First-principles data

compound	symmetry	method	result
YSc5Zn4	P4/mmm	DFT (r2SCAN)	nearest-neighbour Sc–Zn distance 2.87 Å; shortest Y–Y distance 3.33 Å
YAl<sub>2</sub>	Fd-3m	DFT (r2SCAN)	shortest Al–Al distance 2.78 Å; nearest-neighbour Y–Al distance 3.26 Å
Hf6MoSb2	P-62m	DFT (r2SCAN)	nearest-neighbour Hf–Mo distance 2.67 Å; nearest-neighbour Hf–Sb distance 2.97 Å
SrRhZnIn	R3m	DFT (r2SCAN)	nearest-neighbour Rh–Zn distance 2.54 Å; nearest-neighbour Rh–In distance 2.77 Å; nearest-neighbour Sr–Zn distance 3.33 Å
Ba2CaYSe4	P2/m	r2SCAN+rVV10	nearest-neighbour Y–Se distance 2.92 Å; nearest-neighbour Ca–Se distance 2.97 Å; nearest-neighbour Ba–Se distance 3.22 Å
RuPt6Zn	P4/mmm	DFT (r2SCAN)	shortest Pt–Pt distance 2.76 Å; nearest-neighbour Pt–Zn distance 2.76 Å; nearest-neighbour Ru–Pt distance 2.77 Å
Sc<sub>2</sub>(SeO<sub>4</sub>)<sub>3</sub>	P2<sub>1</sub>/c	DFT (r2SCAN)	nearest-neighbour Se–O distance 1.63 Å; nearest-neighbour Sc–O distance 2.06 Å
BaCaAmSbO<sub>6</sub>	C2/c	DFT (r2SCAN)	nearest-neighbour Sb–O distance 1.98 Å; nearest-neighbour Am–O distance 2.25 Å; nearest-neighbour Ca–O distance 2.39 Å; nearest-neighbour Ba–O distance 2.70 Å
Ca<sub>2</sub>Cu<sub>3</sub>Zn<sub>4</sub>	Fmmm	DFT (r2SCAN)	shortest Cu–Cu distance 2.55 Å; nearest-neighbour Cu–Zn distance 2.57 Å; nearest-neighbour Ca–Zn distance 3.00 Å
Co<sub>5</sub>Ir	C2/m	DFT (r2SCAN)	shortest Co–Co distance 2.47 Å; nearest-neighbour Co–Ir distance 2.55 Å
Sc<sub>2</sub>NiRh	P4/mmm	DFT (r2SCAN)	nearest-neighbour Sc–Ni distance 2.76 Å; nearest-neighbour Sc–Rh distance 2.76 Å
CaMgNiGe<sub>2</sub>	I-4m2	DFT (r2SCAN)	shortest Ge–Ge distance 2.47 Å; nearest-neighbour Mg–Ge distance 2.55 Å; nearest-neighbour Ni–Ge distance 2.55 Å; nearest-neighbour Ca–Ge distance 3.16 Å
SrRhPdAl5	Imm2	DFT (r2SCAN)	nearest-neighbour Rh–Al distance 2.34 Å; nearest-neighbour Pd–Al distance 2.38 Å; nearest-neighbour Sr–Pd distance 3.33 Å
Ba<sub>3</sub>Pd<sub>4</sub>Al<sub>4</sub>	Cmcm	DFT (r2SCAN)	nearest-neighbour Pd–Al distance 2.50 Å; nearest-neighbour Ba–Pd distance 3.35 Å
Y6CS5	C2/m	DFT (r2SCAN)	nearest-neighbour Y–C distance 2.52 Å; nearest-neighbour Y–S distance 2.74 Å
C<sub>15</sub>H<sub>14</sub>FeO<sub>4</sub>	Cc	r2SCAN+rVV10	nearest-neighbour H–C distance 1.08 Å; nearest-neighbour C–O distance 1.21 Å; shortest C–C distance 1.42 Å; nearest-neighbour Fe–C distance 2.01 Å
RbBiF<sub>4</sub>	Pmmn	DFT (r2SCAN)	nearest-neighbour Bi–F distance 2.15 Å; nearest-neighbour Rb–F distance 2.77 Å
BaRhZn<sub>2</sub>Ge	P4/mmm	DFT (r2SCAN)	nearest-neighbour Rh–Ge distance 2.37 Å; nearest-neighbour Rh–Zn distance 2.44 Å; nearest-neighbour Ba–Zn distance 3.40 Å
Zn2(OH)3Cl	Pnma	DFT (r2SCAN)	nearest-neighbour O–H distance 0.97 Å; nearest-neighbour Zn–O distance 2.05 Å; nearest-neighbour H–Cl distance 2.27 Å
Tl<sub>3</sub>LaSm<sub>2</sub>Te<sub>6</sub>	C2/m	r2SCAN+rVV10	nearest-neighbour Sm–Te distance 3.14 Å; nearest-neighbour La–Te distance 3.21 Å; nearest-neighbour Tl–Te distance 3.41 Å
Tl2CeOs3O12	R-3m	DFT (r2SCAN)	nearest-neighbour Os–O distance 1.88 Å; nearest-neighbour Ce–O distance 2.25 Å; nearest-neighbour Tl–O distance 2.70 Å
Na<sub>2</sub>AgPSe<sub>4</sub>	I-4	r2SCAN+rVV10	nearest-neighbour P–Se distance 2.22 Å; nearest-neighbour Ag–Se distance 2.66 Å; nearest-neighbour Na–Se distance 2.89 Å
In2CrPuO8	Cmmm	DFT (r2SCAN)	nearest-neighbour Cr–O distance 1.85 Å; nearest-neighbour Pu–O distance 2.03 Å; nearest-neighbour In–O distance 2.13 Å
K2NpPuN4	P2/m	DFT (r2SCAN)	nearest-neighbour Np–N distance 2.13 Å; nearest-neighbour Pu–N distance 2.33 Å; nearest-neighbour K–N distance 2.89 Å